Calculated properties

With HSE06, we obtain for the (110) facet of Ti3GaO (Cmcm) (8.9 Å thick) (remark: doubtful: it includes the strain energy of another functional's geometry) an E_surf of 2.12 J/m2.
Calculations on the (100) facet of V5W2Cr (I4/mmm) (4.2 Å thick) with HSE06 (remark: doubtful: it includes the strain energy of another functional's geometry) yield an E_surf of 3.13 J/m2.
With MACE-MPA-0 (machine-learned potential), we obtain for the (100) facet of YbNi2P2 (I4/mmm) (11.5 Å thick) an E_surf of 1.37 J/m2.
Calculations on the (010) facet of InGa2PSb2 (Cm) (4.2 Å thick) with r2SCAN yield an E_surf of 0.43 J/m2.